DFT results

Crystal, Space group, Method, Result
Ag3TeS3Br, "R3m, rhombohedral", HSE06, calculated direct gap E_g^dir 2.24 eV; calculated band gap with SOC 2.10 eV; calculated E_g^dir (with SOC) 2.15 eV
Na2Cu2NpS4, C2/m, r2SCAN, calculated direct gap E_g^dir 0.67 eV
K2ZrI4Cl2, C2/m, r²SCAN+rVV10, calculated direct gap E_g^dir 2.03 eV; calculated band gap with SOC 1.95 eV
Na2MnSe3, "C2/m, monoclinic", HSE06, calculated direct gap E_g^dir 1.04 eV
HgCdS2, Pnma, r²SCAN+rVV10, calculated direct gap E_g^dir 0.36 eV; calculated band gap with SOC 0.35 eV
C4H12N2O10P2V2, "P2_1/c, monoclinic", HSE06, calculated direct gap E_g^dir 3.94 eV
Tl3NbSe4, "I-43m, cubic", HSE06, calculated direct gap E_g^dir 2.61 eV; calculated band gap with SOC 2.25 eV; calculated E_g^dir (with SOC) 2.42 eV
K2MnCrCl6, "I4/m, tetragonal", HSE06, calculated direct gap E_g^dir 3.15 eV